Computed values

compound  functional  height of Zr above the clean surface's top atoms [Å]  displacement of Zr from the lattice site [Å]  distance from Zr to the nearest Ru [Å]  Bader charge of Zr [e]  largest displacement of a host atom [Å]
Zr substituting for one Ru atom 2.3 Å beneath the stepped Ru(10-15) surface  rev-vdW-DF2  -2.23  0.07  2.59  1.44  0.16